DFT results

- ordered Mg₀.₅Zn₀.₅Rh₂Ga (P4/mmm), neutral V_Ga defect (site 2 of 2), 32-site supercell: PBEsol density of states within about 0.4 eV of the Fermi energy 0.500 states/eV per atom
- CaMg₄Rh (Pmma): r²SCAN-L density of states within about 0.4 eV of the Fermi energy 0.540 states/eV per atom
- Y₆In₅Ga (C2/m): HSEsol density of states within about 0.4 eV of the Fermi energy 0.440 states/eV per atom
- Ni₂AuSe₃ (P3̄m1), Pd_Ni defect (6-fold site), on 1 of 12 sublattice sites: r²SCAN+rVV10 density of states within about 0.4 eV of the Fermi energy 0.324 states/eV per atom
- MnAu₄Al₂ (I4/mmm): LDA density of states within about 0.4 eV of the Fermi energy 0.466 states/eV per atom, maximum local spin moment 3.203 μB
- CaVB₄ (P6/mmm), neutral v_B defect, 24-site supercell: SOGGA density of states within about 0.4 eV of the Fermi energy 0.366 states/eV per atom
- Ca₃PdAl₃Ge₂ (P31m), As_Ge defect, on 1 of 6 sublattice sites: r²SCAN density of states within about 0.4 eV of the Fermi energy 0.293 states/eV per atom
- Zr₃Pd₅ (P4/mmm): vdW-DF2 density of states within about 0.4 eV of the Fermi energy 0.638 states/eV per atom
- Ti₃Pt₂Si₃ (Cmcm), Nb_Ti defect (15-fold site), on 1 of 18 sublattice sites: r²SCAN+SOC density of states within about 0.4 eV of the Fermi energy 0.538 states/eV per atom
- ZrSnTe₄ (Imma), neutral V_Te defect (next to 2 Sn and 1 Zr), 24-site supercell: r²SCAN-L density of states within about 0.4 eV of the Fermi energy 0.393 states/eV per atom
- Ti₂GaC (R3m): r²SCAN+SOC density of states within about 0.4 eV of the Fermi energy 0.373 states/eV per atom
- La₄BiAs₂ (P2₁/m), Al_As defect, on 1 of 8 sublattice sites: PBEsol density of states within about 0.4 eV of the Fermi energy 0.806 states/eV per atom
- SrZn₃Ga (I4mm), Ge_Ga defect, on 1 of 5 sublattice sites: PBEsol density of states within about 0.4 eV of the Fermi energy 0.411 states/eV per atom
- NbFeB₄ (P6/mmm): r²SCAN density of states within about 0.4 eV of the Fermi energy 0.372 states/eV per atom
- MgZr₃Ni₈ (Cm), neutral V_Ni defect (site 4 of 4), 36-site supercell: BEEF-vdW density of states within about 0.4 eV of the Fermi energy 0.841 states/eV per atom
- Ba₂RuRhGe₂ (P4̄m2), Pt_Rh defect, on 1 of 4 sublattice sites: WC density of states within about 0.4 eV of the Fermi energy 0.580 states/eV per atom